Si2N2O [Cmc21], Fe on Si's site, charge 0, spin 2, about C1 symmetry, nucleus: Si with 1 O at 1.61 Å and 3 N at 1.72 to 1.73 Å, 3.01 Å from the atom with the most spin
functional: r2SCAN on HSE06 geometries
remark: the isotropic part lacks core polarization
isotropic ²⁹Si hyperfine coupling a: -7.12 MHz
axial ²⁹Si hyperfine coupling b (A∥ = a + 2b): -0.80 MHz

elemental silicon-I, complex formed by a substitutional aluminum dopant and a vacancy ($\mathrm{Al_{Si}}$–$\mathrm{v_{Si}}$), charge 0, spin 1/2, about C2h symmetry, nucleus: Si with 4 Si at 2.36 to 2.39 Å, 4.0 Å from the atom with the most spin, mean of 2 alike
functional: PBEsol on HSE06 geometries
remark: sensitive to the k-mesh; the isotropic part lacks core polarization
isotropic ²⁹Si hyperfine coupling a: -5.97 MHz
axial ²⁹Si hyperfine coupling b (A∥ = a + 2b): -1.57 MHz